DFT results

formula  system  method  remark  result
amorphous In-Ga-Zn-O (In:Ga:Zn = 4:2:3)  O atom (bonded to 2 In and 2 Zn; 3.01 Å from the defect) at interstitial H (charge -1; as H on metal; nearest metals Zn at 1.7 Å, In at 2.0 Å, Zn at 2.4 Å, Ga at 3.2 Å and In at 3.2 Å)  HSE06 on r2SCAN geometries  such values missed their lab check; a learned potential made the glass; usually not the lowest form at this charge  quadrupole coupling C_Q of ¹⁷O -0.55 MHz
amorphous In-Zn oxide (In:Zn = 1:1)  O atom (bonded to 1 In and 3 Zn at 1.96 to 2.12 Å), defect-free, quenched sample 3  HSE06 on r2SCAN geometries  such values missed their lab check; a learned potential made the glass; the sign means little, as η is near 1  quadrupole coupling C_Q of ¹⁷O 2.08 MHz
a-InGaZnO4 (cooling rate 270 K/ps)  O atom (bonded to 1 In, 1 Ga and 1 Zn; 3.46 Å from the defect) at an O vacancy holding one H (charge -1; as H on metal; the missing O was bonded to 2 In and 1 Zn; nearest metals In at 1.9 Å, In at 2.0 Å, In at 2.6 Å, Ga at 3.2 Å and Ga at 3.3 Å)  r2SCAN  such values missed their lab check; a learned potential made the glass; metals trap two of the electrons, and in HSE06 such forms are almost never as stable as charge +1; includes a lasting rearrangement of the glass  quadrupole coupling C_Q of ¹⁷O 4.30 MHz; field-gradient asymmetry η 0.07
amorphous In-Ga-Zn-O (In:Ga:Zn = 4:1:1)  O atom (bonded to 4 In at 2.11 to 2.21 Å), pristine structure from quench run 1  LAK on r2SCAN geometries  such values missed their lab check; a learned potential made the glass  quadrupole coupling C_Q of ¹⁷O -1.43 MHz